{"formula": "Ga3In4PAs6", "sg": "#160", "case": "-0.5% [0001] uniaxial strain", "xc": "PBE", "unit cell dimension a [Å]": 4.227, "length of lattice vector c [Å]": 72.18, "mass density [g/cm3]": 5.125, "average nearest-neighbor distance [Å]": 2.544, "shortest center-to-vertex distance in the In coordination polyhedron [Å]": 2.570, "d_max from In to its first coordination shell [Å]": 2.669}
{"formula": "AlInO3", "sg": "#155", "case": "+0.75% [1-100] uniaxial strain", "xc": "LDA", "computed band gap [eV]": 2.5}